DFT results

the aqueous cleavage of the Si-O bond of Si(OH)F2-OSiH3 (a cluster model of SiO2) by acid hydrolysis with H3O⁺ (3 further explicit waters, etchant at 1 mol/L, associative path) was studied in LC-ωPBE-D3(BJ)/SMD//B3LYP-D4 (remark: this method missed its lab check; probably too high, as the hydronium must stay beside the bond), where its free energy of activation ΔG<sub>act</sub> (25 °C, max. rise from reactants or any prior minimum) equals 73.9 kJ/mol and its log10 of the pseudo-first-order Eyring rate constant per bond in s⁻¹ at 25 °C and 1 mol/L etchant equals -0.2.